{"formula": "Al4PNSb2", "sg": "P-4m2", "xc": "GGA-PBEsol", "bulk modulus B [GPa]": 75}
{"formula": "face-centered cubic Au", "lab value": "bulk modulus = 173 GPa (fcc, 293 K, adiabatic, from elastic moduli)", "xc": "GGA-PBEsol", "bulk modulus B [GPa]": 175}
{"formula": "monoclinic AuRbCs3I2Cl", "sg": "Pm", "xc": "GGA-PBEsol", "bulk modulus B [GPa]": 11}
{"formula": "tetragonal Al2NiCo5", "sg": "I4/mmm", "xc": "MEAM (force field)", "bulk modulus B [GPa]": 203}